First-principles data

Q: What does r2SCAN give for SnY2N [P63/mmc]?
A: The elastic modulus c11 is 174 GPa, the elastic modulus c12 is 55.3 GPa, the elastic modulus c13 is 61.3 GPa, the elastic modulus c33 is 194 GPa and the elastic modulus c44 is 63.3 GPa.

Task: estimate the r2SCAN+rVV10 result for Zn2InF8 [P-1].
Answer: elastic modulus c45 0.3 GPa, elastic modulus c46 3.1 GPa and elastic modulus c56 0.7 GPa